Calculated properties

r2SCAN predicts that Zn₂SnO₄ (P₄₁₂₂) containing 7.7×10²⁰ cm⁻³ substitutional Sb on Zn sites (3.12% site fraction) (periodic neutral doping, 4 O neighbour shell, cell fixed at the r2SCAN lattice of the undoped host, site symmetry 2) (remark: not checked against measurements) has an average distance from Sb to its nearest neighbors of 2.125 Å, a shortest distance from Sb to an atom in its first coordination shell of 2.072 Å, a maximum nearest-neighbour distance of Sb of 2.178 Å, an off-centre displacement of antimony of 0.04 Å, an avg. NN bond length of the replaced host atom (undoped) of 1.994 Å and an average linear lattice strain if the cell were allowed to relax of 0.432 %. r2SCAN predicts that Sb-doped GaN (P63mc, 1.39% of N sites substituted, 6.1×10²⁰ cm⁻³) (periodic doping, neutral charge state, lattice vectors held at pristine r2SCAN values, 3m symmetry at the dopant) (remark: not checked against measurements) has an average distance from Sb to its nearest neighbors of 2.370 Å, a shortest distance from Sb to an atom in its first coordination shell of 2.368 Å, a maximum nearest-neighbour distance of Sb of 2.377 Å, an off-centre displacement of antimony of 0.06 Å and an avg. NN bond length of the replaced host atom (undoped) of 1.948 Å.